Computed values

r²SCAN gives tetragonal Ca₄SnS₅ [I4/mmm, #139] (remark: has imaginary modes) a largest imaginary phonon frequency of -112 cm-1, a phonon cut-off frequency ν_max of 338 cm-1 and a highest zone-center longitudinal optical phonon frequency of 338 cm-1.
r2SCAN+rVV10 predicts that monoclinic Mn₂NbS₆ [C2/m, #12] (remark: has imaginary modes) has a largest imaginary phonon frequency of -46 cm-1 and a phonon cut-off frequency ν_max of 401 cm-1.